First-principles data

When nickel incorporated on the cobalt sublattice in MgZrIrCo (space group F$\bar{4}$3m) (1 in 8) is calculated with PBEsol (remark: doubtful), the cell spin magnetic moment is 0.159 μ_B. When carbon incorporated on the nitrogen sublattice (next to 3 Ga and 1 Sc) in ScIn$_{2}$Ga$_{3}$N$_{6}$ (space group P3m1) (1 in 24) is calculated with PBEsol, the cell spin magnetic moment is 1 μ_B and the highest spin magnetic moment among all atomic sites is 0.446 μ_B. We ran r2SCAN+rVV10 on Ge substituting for Te in wurtzite MgTe (space group P63mc) (1 in 18) and found that its cell spin magnetic moment is 2 μ_B and its highest spin magnetic moment among all atomic sites is 0.696 μ_B. We ran r2SCAN on iron incorporated on the tin sublattice in IrSn (space group P$\bar{3}$m1) (1 in 18) (remark: doubtful) and found that its cell spin magnetic moment is 4.32 μ_B. We ran r2SCAN+D3(BJ)-ATM on neutral zirconium on the barium site in Ba$_{2}$ZrTiO$_{6}$ (space group Fm$\bar{3}$m) (30-atom cell) (remark: doubtful: the moment doesn't fit the electron count, so bands are partly filled on this k-mesh) and found that its cell spin magnetic moment is 1.875 μ_B and its highest spin magnetic moment among all atomic sites is 0.608 μ_B. We ran r2SCAN+rVV10 on iron incorporated on the titanium sublattice in Sn$_{2}$TiO$_{4}$ (space group P4$_{2}$/mbc) (1 in 4) (remark: doubtful: the moment doesn't fit the electron count, so bands are partly filled on this k-mesh) and found that its cell spin magnetic moment is 4.584 μ_B and its highest spin magnetic moment among all atomic sites is 4.011 μ_B. When a neutral S-on-Br antisite in AlSBr (space group C2/m) (36-atom cell) is calculated with r2SCAN+rVV10, the cell spin magnetic moment is 1 μ_B and the highest spin magnetic moment among all atomic sites is 0.330 μ_B. We ran r2SCAN+rVV10 on platinum incorporated on the vanadium sublattice in scheelite-type scandium vanadate (space group I4$_{1}$/a) (1 in 4) and found that its cell spin magnetic moment is 1 μ_B and its highest spin magnetic moment among all atomic sites is 0.351 μ_B. We ran PBEsol on a neutral native chlorine interstitial in BaZnCl$_{4}$ (space group Pbcn) (24-atom cell) and found that its cell spin magnetic moment is 1 μ_B and its highest spin magnetic moment among all atomic sites is 0.510 μ_B. We ran PBEsol on manganese incorporated on the tungsten sublattice in TaWMo$_{3}$N$_{5}$ (space group P3m1) (1 in 4) (remark: doubtful) and found that its cell spin magnetic moment is 3 μ_B. When phosphorus incorporated on the oxygen sublattice in beta-tellurium trioxide (1 in 24) is calculated with r2SCAN, the cell spin magnetic moment is 1 μ_B and the highest spin magnetic moment among all atomic sites is 0.084 μ_B. We ran r2SCAN+rVV10 on nitrogen incorporated on the oxygen sublattice (site 1 of 4) in CoP$_{2}$O$_{7}$ (space group C2) (1 in 21) and found that its cell spin magnetic moment is 14 μ_B and its highest spin magnetic moment among all atomic sites is 3.280 μ_B. When a neutral vacancy on the nitrogen sublattice in Al$_{2}$NP (space group Pmn2$_{1}$) (32-atom cell) is calculated with mBJ, the cell spin magnetic moment is 1 μ_B and the highest spin magnetic moment among all atomic sites is 0.067 μ_B. When a neutral vacancy on the silicon sublattice (site 5 of 6) in GeSi$_{5}$ (space group R3) (48-atom cell) is calculated with LDA, the cell spin magnetic moment is 0.000 μ_B and the highest spin magnetic moment among all atomic sites is 0.000 μ_B. When a neutral vacancy on the titanium sublattice in half-Heusler TiPdGe (48-atom cell) is calculated with PBEsol (remark: doubtful: the moment doesn't fit the electron count, so bands are partly filled on this k-mesh), the cell spin magnetic moment is 1.126 μ_B and the highest spin magnetic moment among all atomic sites is 0.055 μ_B. We ran HSE06 on nickel incorporated on the indium sublattice in wurtzite indium phosphide (space group P6$_{3}$mc) (1 in 18) (remark: doubtful) and found that its cell spin magnetic moment is 3 μ_B and its highest spin magnetic moment among all atomic sites is 1.426 μ_B.